First-principles data

DFT (PBEsol) run on Hf₂NiP in Amm2, No. 38 finished: net spin moment = 0.00 Bohr magnetons per atom
DFT (r2SCAN) run on LiPdAl2 in Fm-3m finished: net spin moment = 0.00 Bohr magnetons per atom
DFT (PBEsol) run on LiScPdPt in F-43m finished: net spin moment = 0.00 Bohr magnetons per atom
r2SCAN+rVV10 run on Ga4SnS4 in I-4 finished: net spin moment = 0.00 Bohr magnetons per atom
r2SCAN+rVV10 run on LiGdCl4 in I41/a (remark: the magnetic order is undecided) finished: net spin moment = 1.17 Bohr magnetons per atom
DFT (r2SCAN) run on ZrHgH2 in R-3m finished: net spin moment = 0.00 Bohr magnetons per atom
r2SCAN+rVV10 run on BPH₄ in Amm2, No. 38 finished: net spin moment = 0.00 Bohr magnetons per atom
rev-vdW-DF2 run on RbSrCl3 in Pm-3m finished: net spin moment = 0.00 Bohr magnetons per atom